We ran RPBE on rescaled r2SCAN geometries on an unsupported (0001) film with a thickness of 2.23 nm, made of rhenium (Re) [P6_3/mmc] (10 atomic layers thick, [11-20] transport direction, T = 300 K) (remark: not checked against measurements) and found that its ballistic electrical conductance per unit transverse length is 30.0 G₀/nm, its area-specific ballistic conductance G_bal/A is 1.03 ×10¹⁵ S/m², its ballistic conductance per unit area normalised by its bulk value is 0.938 and its (σ/τ)/(σ/τ)_bulk at equal constant τ is 0.932.